CuCs₅I₄ in P4/m, tetragonal was studied in DFT-r2SCAN, where its electronic permittivity equals 3.64.
Within DFT-r2SCAN, arsenopyrite-type FeAsSe is found to have an electronic permittivity of 23.05, a lowest optical vibration of 124 cm⁻¹, a highest vibration at Γ, with the longitudinal shift of 374 cm⁻¹, a largest principal refractive index of 4.83 and a mean Born charge of Fe of -5.75 e.
Within DFT-r2SCAN, RhSbS in P213 is found to have an electronic permittivity of 17.71, a lowest optical vibration at Γ of 112 cm⁻¹, a highest vibration at Γ, with the longitudinal shift of 345 cm⁻¹ and a mean frequency of the polar vibrations of 187 cm⁻¹.
Within DFT-r2SCAN, BeLiNaF₄ in Pnma, orthorhombic is found to have an electronic permittivity of 1.80, a lowest optical vibration of 67 cm⁻¹, a highest vibration at Γ, with the longitudinal shift of 976 cm⁻¹ and a polar coupling factor 1/ε∞ − 1/ε0 of 0.378.
CsYHgSe3 in Cmcm was studied in DFT-r2SCAN, where its electronic permittivity equals 5.62.
Within DFT-r2SCAN, Na2Ca(CO3)2 in R-3 is found to have an electronic permittivity of 2.42, a lowest optical vibration of 95 cm⁻¹, a highest vibration at Γ, with the longitudinal shift of 1562 cm⁻¹ and a polar coupling factor 1/ε∞ − 1/ε0 of 0.268.
InBePO₄ in Pna2₁, orthorhombic was studied in DFT-r2SCAN, where its electronic permittivity equals 4.04.
Within DFT-r2SCAN, Hg₂PO₃F in Cm, monoclinic is found to have an electronic permittivity of 3.74.
Within DFT-r2SCAN, ZrLuO₃I in C2/m, monoclinic is found to have an electronic permittivity of 4.53, a lowest optical vibration at Γ of 60 cm⁻¹, a highest vibration at Γ, with the longitudinal shift of 703 cm⁻¹ and a least principal static permittivity of 12.76.
Within DFT-r2SCAN, TiIn₂O₅ in Pnma, orthorhombic is found to have an electronic permittivity of 4.98, a lowest optical vibration at Γ of 71 cm⁻¹, a highest vibration at Γ, with the longitudinal shift of 846 cm⁻¹ and a mean frequency of the polar vibrations of 201 cm⁻¹.
NbP₅O₁₅ in C2, monoclinic was studied in DFT-r2SCAN, where its electronic permittivity equals 2.75, its lowest optical vibration equals 47 cm⁻¹, its highest vibration at Γ, with the longitudinal shift equals 1388 cm⁻¹ and its polar coupling factor 1/ε∞ − 1/ε0 equals 0.210.
Within DFT-HSE06, MoLi₄O₅ in P1̄, triclinic is found to have an electronic permittivity of 3.74, a lowest optical vibration at Γ of 79 cm⁻¹ and a highest vibration at Γ, with the longitudinal shift of 892 cm⁻¹.